First-principles data

1. amorphous InGaZnO4 of low density (5.24 g/cm³), O atom (bonded to 2 In and 1 Zn; 2.79 Å from the defect) at an O vacancy holding one H (charge -1; as H on metal; the missing O was bonded to 1 In, 2 Ga and 1 Zn; nearest metals Zn at 1.6 Å, In at 2.0 Å, Ga at 2.3 Å, In at 3.2 Å and Ga at 3.4 Å): LAK on r²SCAN geometries (remark: such values missed their lab check; a learned potential made the glass; it may ionize in a larger cell; metals trap two of the electrons, and in HSE06 such forms are almost never as stable as charge +1) NQCC C_Q for ¹⁷O 3.98 MHz